HSE06 gives intermetallic Nb₅Mo (space group Cmmm) (remark: doubtful: it relaxed to a cell whose proportions differ from the given one's by over 8%) a lowest optical phonon frequency at Γ (imaginary shown as negative) of 117.4 cm⁻¹.

PBEsol predicts that Hg₄S₃Se (space group I4/mmm) (at the lattice parameters of Cd₄S₃Se) has a lowest optical phonon frequency at Γ (imaginary shown as negative) of 42.69 cm⁻¹.

HISS gives gamma-TiAl (-1% strain applied along the [001] axis) a lowest optical phonon frequency at Γ (imaginary shown as negative) of 292.6 cm⁻¹.

PET-OMat-S (machine-learned potential) predicts that Mg₂SbN (space group R-3m) has a lowest optical phonon frequency at Γ (imaginary shown as negative) of 79.63 cm⁻¹.

PET-MAD-S 1.6 (machine-learned potential) gives In₄NAs₃ (space group Amm2) (at the lattice parameters of In₄NP₃) a lowest optical phonon frequency at Γ (imaginary shown as negative) of 18.90 cm⁻¹.

PBEsol gives potassium rubidium beryllium antimonide (K₃RbBeSb₂) (space group R3m) a lowest optical phonon frequency at Γ (imaginary shown as negative) of 28.59 cm⁻¹.

MACE-MPA-0 (machine-learned potential) predicts that titanium zirconium tantalum silicide (TiZrTa₂Si₂) (space group I4mm) has a lowest optical phonon frequency at Γ (imaginary shown as negative) of 119.3 cm⁻¹.

r²SCAN+D3(BJ) predicts that monoclinic As2Se3 (space group P21/c) (-3% uniaxial strain along [001], other dimensions held) has a lowest optical phonon frequency at Γ (imaginary shown as negative) of 18.46 cm⁻¹.